Task: estimate the PBE result for the monoclinic HfSnO4 (010) surface in P2_1/m (7.0 Å slab).
Answer: electron affinity 4.36 eV

Q: What does r2SCAN give for monoclinic ordered Sn0.25Si0.75O2 in C2?
A: The shear modulus (Hill average) is 25.23 GPa and the Young's modulus (Hill average) is 46.39 GPa.